DFT results

amorphous SiO2 bearing F, in a rearranged configuration, one impact of a neutral 25 eV Kr atom, 0 K slab, normal-incidence trajectory whose line lies 0.56 Å from F 1.4 Å under the top and 0.92 Å from Si 2.3 Å under the top by r2SCAN molecular dynamics (remark: not checked against measurements; the slab is thin for this impact; one trajectory, not a mean; a learned potential made the glass) -> off-normal exit angle of the reflected Kr projectile 21 deg, Kr scattering angle on reflection (0 = undeflected) 159 deg